Calculated properties

Within mBEEF, C14 Laves phase TaCo2 ((0001) plane strained biaxially by -0.5%) is found to have a DOS within ~0.4 eV of EF of 1.272 states/eV per atom. Within r²SCAN, CaCoIn (Pnma) (remark: doubtful: a missing or small moment may come from starting with too little spin, or none) is found to have a DOS within ~0.4 eV of EF of 0.991 states/eV per atom, a G_VRH of 25.08 GPa and a polycrystalline Young's modulus (Hill) of 66.86 GPa.